{"formula": "LaBi11W4Te4O42", "sg": "P1", "xc": "r²SCAN+U", "density [g/cm³]": 8.71, "energy above competing phases [meV/atom]": 8}
{"formula": "Mg2As2O7 (magnesium pyroarsenate)", "sg": "P-3", "xc": "r2SCAN", "density [g/cm³]": 4.46, "energy above competing phases [meV/atom]": 193, "cohesive energy [eV/atom]": 4.49, "experimental value": "Mg2As2O7 (thortveitite type, C2/m): density = 4.004 g/cm³ (X-ray density)"}
{"formula": "Pd2SrGe2", "sg": "I4/mmm", "xc": "r2SCAN", "density [g/cm³]": 7.44, "energy above competing phases [meV/atom]": -30, "cohesive energy [eV/atom]": 4.28, "states at Fermi level [per eV per atom]": 0.53}
{"formula": "LaCdAsSe", "sg": "Pmmn", "xc": "r²SCAN+rVV10", "density [g/cm³]": 6.26, "energy above competing phases [meV/atom]": 37, "cohesive energy [eV/atom]": 4.17}
{"formula": "CaDyOs2Si2", "sg": "P4/nmm", "xc": "r2SCAN", "density [g/cm³]": 8.97, "energy above competing phases [meV/atom]": 45, "states at Fermi level [per eV per atom]": 0.64}
{"formula": "Ga2PtPd", "sg": "Fm-3m", "xc": "r2SCAN", "density [g/cm³]": 12.46, "cohesive energy [eV/atom]": 4.42, "states at Fermi level [per eV per atom]": 0.334}
{"formula": "IrNi8Co3Sb12", "sg": "P-31m", "xc": "r2SCAN", "density [g/cm³]": 9.24, "cohesive energy [eV/atom]": 3.91, "states at Fermi level [per eV per atom]": 0.52}
{"formula": "GeSi2P4", "sg": "I4/m", "xc": "r2SCAN", "density [g/cm³]": 2.15, "energy above competing phases [meV/atom]": 36, "cohesive energy [eV/atom]": 3.93}
{"formula": "Mg3Mo7O24", "sg": "P21", "xc": "r²SCAN+U", "density [g/cm³]": 3.21, "energy above competing phases [meV/atom]": 56}
{"formula": "Pd15GdSe31Cl", "sg": "P1", "xc": "r²SCAN+rVV10", "density [g/cm³]": 6.58, "energy above competing phases [meV/atom]": 59, "cohesive energy [eV/atom]": 3.65}
{"formula": "RbW2O6", "sg": "Fd-3m", "xc": "r2SCAN", "density [g/cm³]": 6.67, "energy above competing phases [meV/atom]": 44, "cohesive energy [eV/atom]": 6.06, "states at Fermi level [per eV per atom]": 0.51}
{"formula": "Al2Re2GeSi", "sg": "Amm2", "xc": "r2SCAN", "density [g/cm³]": 10.53, "cohesive energy [eV/atom]": 5.43}
{"formula": "Na2Th2Ir5Si5", "sg": "P4/mmm", "xc": "r²SCAN+rVV10", "density [g/cm³]": 10.02, "energy above competing phases [meV/atom]": 10, "cohesive energy [eV/atom]": 6.43, "states at Fermi level [per eV per atom]": 0.47}
{"formula": "In4LaBa2B4N4", "sg": "Fmm2", "xc": "r2SCAN", "density [g/cm³]": 5.15, "energy above competing phases [meV/atom]": 107, "cohesive energy [eV/atom]": 5.08, "states at Fermi level [per eV per atom]": 0.44}
{"formula": "IrRhBi2Ra4O10", "sg": "C2", "xc": "r2SCAN", "density [g/cm³]": 9.51, "energy above competing phases [meV/atom]": 73, "cohesive energy [eV/atom]": 4.69}
{"formula": "NpNaO3", "sg": "Pnma", "xc": "r2SCAN", "density [g/cm³]": 7.30, "cohesive energy [eV/atom]": 5.73}
{"formula": "VTiO4", "sg": "C2/m", "xc": "r2SCAN", "density [g/cm³]": 3.86, "energy above competing phases [meV/atom]": 11, "cohesive energy [eV/atom]": 6.42}
{"formula": "InBO2", "sg": "P-3m1", "xc": "r2SCAN", "density [g/cm³]": 3.86, "cohesive energy [eV/atom]": 5.44}
{"formula": "TcW7Si2", "sg": "Pmma", "xc": "r2SCAN", "density [g/cm³]": 15.96, "cohesive energy [eV/atom]": 7.27, "states at Fermi level [per eV per atom]": 0.423}
{"formula": "InNd3Se6", "sg": "P21212", "xc": "r2SCAN", "density [g/cm³]": 6.43, "energy above competing phases [meV/atom]": -8}
{"formula": "TlF3·H2O", "sg": "C2/m", "xc": "r²SCAN+rVV10", "density [g/cm³]": 6.18, "energy above competing phases [meV/atom]": 16, "cohesive energy [eV/atom]": 3.42}
{"formula": "CaB2C2", "sg": "P4/mbm", "xc": "HSE06", "density [g/cm³]": 2.66, "energy above competing phases [meV/atom]": 25}
{"formula": "Sn2Os2Hf3", "sg": "I4/mmm", "xc": "r2SCAN", "density [g/cm³]": 13.45, "energy above competing phases [meV/atom]": 144, "cohesive energy [eV/atom]": 6.39, "states at Fermi level [per eV per atom]": 0.62}
{"formula": "TiBe4N4", "sg": "P2/c", "xc": "r2SCAN", "density [g/cm³]": 3.27, "energy above competing phases [meV/atom]": 146, "cohesive energy [eV/atom]": 5.52}